Simulation summary

Crystal  System  Method  Remark  Result
Hf(MeCp)2Me(OMe) adsorbed on 4H-SiC(0001), with one OH on each top Si atom  adsorbed without dissociation, 0.56/nm²  r2SCAN+rVV10  an idealized termination  net Bader charge on the adsorbate 0.02 e; vacuum level shift on adsorption 0.29 eV
TaH adsorbed on Si-terminated TaSi2(10-12)  -  rev-vdW-DF2  the surface itself rearranges  net Bader charge on the adsorbate 0.22 e; work function change on adsorption (one adsorbate per 1.53 nm²) -0.28 eV; highest harmonic wavenumber of the adsorbate 1340 cm-1
c-C(C)CHCHCHCH/Ru(0001)  -  rev-vdW-DF2  -  net Bader charge on the adsorbate -0.78 e; work function change on adsorption (one adsorbate per 1.02 nm²) -0.69 eV; highest harmonic wavenumber of the adsorbate 3098 cm-1
SiH(NMe2)3 adsorbed on bare rutile SnO2(110)  adsorbed without dissociation, 0.78/nm²  r2SCAN+rVV10  at best metastable, as a reacted form is lower in r2SCAN+rVV10  net Bader charge on the adsorbate 0.30 e; vacuum level shift on adsorption -1.92 eV
Ta((CH3)3CN)(HN(CH3)2)(N(CH3)2)2N adsorbed on N-terminated ε-TaN(10-11)  -  rev-vdW-DF2  -  net Bader charge on the adsorbate -0.91 e; work function change on adsorption (one adsorbate per 1.96 nm²) -0.59 eV; highest harmonic wavenumber of the adsorbate 3266 cm-1
MoONCl3 on β-Mo2N(001) with both Mo and N atoms in the terminating layer  -  rev-vdW-DF2  some starts fell apart, so it may be short-lived  net Bader charge on the adsorbate -2.38 e; work function change on adsorption (one adsorbate per 1.08 nm²) 0.43 eV; highest harmonic wavenumber of the adsorbate 691 cm-1
H(ads) on tetragonal MoSi2(112) with Si termination and 4.8 Cl(ads) per nm² already present  surface cell area 1.24 nm²  rev-vdW-DF2  -  net Bader charge on the adsorbate -0.33 e; work function change on adsorption -0.04 eV; highest harmonic wavenumber of the adsorbate 1742 cm-1
GaMe3 adsorbed on bare α-Al2O3(0001)  coverage 0.73 per nm², intact  r2SCAN+rVV10  at best metastable, as a reacted form is lower in r2SCAN+rVV10  net Bader charge on the adsorbate -0.08 e; vacuum level shift on adsorption -0.41 eV